Computed values

An In atom (bonded to 5 O and 1 H; to 5 O without the defect; 2.31 Å from the defect) at an O vacancy holding one H (charge +1; as H on metal; the missing O was bonded to 3 In and 1 Zn; nearest metals Zn at 1.6 Å, In at 2.1 Å, In at 2.6 Å, Zn at 3.0 Å and In at 3.0 Å) in a-InGaZnO (In:Ga:Zn = 5:1:3) was studied in LAK on r²SCAN geometries (remark: such values missed their lab check, which had only other elements; a learned potential made the glass), where its quadrupole coupling C_Q of ¹¹⁵In equals 307 MHz.

Within HSE06 on r²SCAN geometries, an In atom (bonded to 4 O; 3.91 Å from the defect) at interstitial H (charge -1; as H on metal; nearest metals Zn at 1.7 Å, In at 1.9 Å, Zn at 3.0 Å, Ga at 3.3 Å and Ga at 3.5 Å) in amorphous InGaZnO4 of low density (5.53 g/cm³) (remark: such values missed their lab check, which had only other elements; a learned potential made the glass; usually not the lowest form at this charge) is found to have a quadrupole coupling C_Q of ¹¹⁵In of -209 MHz.